DFT results

Q: What does r²SCAN give for Ba4CaTiNb2O12 (space group P6_3mc)?
A: The density is 5.71 g/cm^3, the ΔE vs. competing phases is 20 meV per atom and the cohesive energy is 6.36 eV atom⁻¹.

Q: What does r²SCAN give for CaSn3 (space group Pm-3m)?
A: The density is 6.18 g/cm^3, the ΔE vs. competing phases is 53 meV per atom, the cohesive energy is 3.32 eV atom⁻¹ and the DOS at EF is 0.24 per eV per atom.
Experimentally, it has a density of 6.01 g/cm³ (273 K).

Q: What does r²SCAN give for LiOsPt (space group P3m1)?
A: The density is 15.65 g/cm^3, the ΔE vs. competing phases is 112 meV per atom, the cohesive energy is 5.44 eV atom⁻¹ and the DOS at EF is 0.41 per eV per atom.

Q: What does r²SCAN give for dizirconium silicide (Zr2Si) (space group I4/mcm)?
A: The density is 6.01 g/cm^3, the cohesive energy is 6.18 eV atom⁻¹ and the DOS at EF is 0.439 per eV per atom.
Experiment gives it a density of 6.04 g/cm³ (Al2Cu type).

Task: estimate the r²SCAN+rVV10 result for ruthenium triiodide (RuI3) (space group Pmmn).
Answer: density 6.05 g/cm^3, ΔE vs. competing phases 5 meV per atom and cohesive energy 2.90 eV atom⁻¹
Measurements on RuI3 (hexagonal, P63/mcm) find a density of 6 g/cm³ (298 K).

Task: estimate the r²SCAN+rVV10 result for KNbO2 (space group P6_3/mmc).
Answer: density 5.45 g/cm^3, ΔE vs. competing phases -8 meV per atom and cohesive energy 5.73 eV atom⁻¹

Task: estimate the r²SCAN+rVV10 result for LiLa3Y3Al3Se14 (space group P3).
Answer: density 5.32 g/cm^3, ΔE vs. competing phases 27 meV per atom and cohesive energy 5.01 eV atom⁻¹

Task: estimate the r²SCAN result for zirconium nitride fluoride (ZrNF) (space group P2_1/m).
Answer: density 5.38 g/cm^3 and cohesive energy 6.59 eV atom⁻¹